Computed values

monoclinic LuVO<sub>4</sub>(001) surface [P2/c, #13], 5.1 Å thin film
functional: r2SCAN
ionization energy: 7.82 eV

ZrSnTe<sub>3</sub>S, 2D slab
functional: MS-B86bl
remark: doubtful: it includes the strain energy of another functional's geometry
energy of mixing from ZrSnTe4 and ZrSnS4 as such sheets: -37.91 meV/atom

CaAlGeO4F [C2/c]
functional: SevenNet-l3i5 (machine-learned potential)
bulk modulus: 107 GPa

hexagonal Bi [P6<sub>3</sub>/mmc, #194], neutral point defect V<sub>Bi</sub>, cell size N<sub>atoms</sub> = 32
functional: PBEsol
density of states within about 0.4 eV of the Fermi level: 0.404 states/eV per atom

trigonal ScInSnF<sub>6</sub> [P3, #143], 2D slab, 1L
functional: vdW-DF-C09
cleavage energy: 0.64 J/m2

monoclinic ordered Ba<sub>2</sub>HgAs<sub>0.5</sub>P<sub>1.5</sub> [Cm, #8]
functional: HSE06
energy of mixing from Ba2HgAs2 and Ba2HgP2 in the Cmc21 structure: -2.063 meV/atom

NiAs-type ZrTe [P63/mmc]
functional: HSE06
computed band gap: 0.00 eV

PbTi3O7 [P21/m], Ta substituting for Ti (site 3 of 3), 1 in 12
functional: r2SCAN
computed widest gap near the Fermi level: 2.496 eV
computed gap between filled and empty levels: 0.000 eV

PdPt5AlIn [Immm]
functional: PBEsol
bulk modulus: 231 GPa

monoclinic Y<sub>2</sub>Fe<sub>2</sub>CSn<sub>2</sub>(010) surface [C2/m, #12], 4.1 Å thin film
functional: PBEsol
surface energy: 1.60 J/m2

rhombohedral Sc<sub>6</sub>AlN<sub>7</sub> [R-3m, #166], point defect C<sub>N</sub> (site 1 of 4), C doping level: 4.76%
functional: HSE06
computed widest gap near the Fermi level: 0.783 eV
computed gap between filled and empty levels: 0.000 eV

orthorhombic La<sub>2</sub>CoPt<sub>3</sub>Ge<sub>4</sub> [C222, #21], point defect Au<sub>Pt</sub> (4-fold site), on 1 of 9 sublattice sites
functional: HSE06
remark: doubtful: it includes the strain energy of another functional's geometry
substitution energy: 0.96 eV